{"compound": "MoTi4N4", "space_group": "No. 87", "method": "DFT (r2SCAN)", "shear modulus of elasticity [GPa]": 177, "elastic modulus [GPa]": 436}
{"compound": "SiAs4Se8", "space_group": "P-4", "method": "r2SCAN+rVV10", "total magnetic moment per atom [μ_B/atom]": 0.00}
{"compound": "diamond cubic Si", "space_group": "Fd-3m", "method": "hybrid DFT (HSE06)", "calculated band-gap energy [eV]": 1.13, "experiment": "band gap 1.12 eV (diamond structure)"}
{"compound": "GaFeBi2O6", "space_group": "No. 7", "method": "r2SCAN+U", "total magnetic moment per atom [μ_B/atom]": 0.00}